Calculated properties

Formula & Space group & Case & Functional & Work function Φ [eV] & experiment \\
\hline
FeCoNi & Imm2 & (100) surface, 6.0 Å film & LDA & 4.75 & - \\
TiRuO4 & P-421m & (100) surface, 7.0 Å film & PBEsol & 6.34 & - \\
Co (1 1 1) & Fd-3m & film 5.6 angstroms in thickness & PBEsol & 5.13 & Co (phase not stated): work function = 5 eV (typical literature value) \\
Pt2GeSi (1 0 0) & Pmn2_1 & film 5.4 angstroms in thickness & WC & 4.84 & - \\
CuGaAl & - & (110)-cut slab, approximately 8 Å thick, with Zn on the outermost Al sites & PBE & 4.27 & - \\
rock-salt TiN & Fm-3m & (110) surface, 9.0 Å film & PBE & 3.08 & TiN (Fm-3m): work function = 4.7 eV \\
WCoB (0 0 1) & Pnma & film 13.1 angstroms in thickness & PBEsol & 4.29 & - \\
LiCaMg2 (1 1 0) & P4/mmm & film 5.1 angstroms in thickness & PBEsol & 2.08 & - \\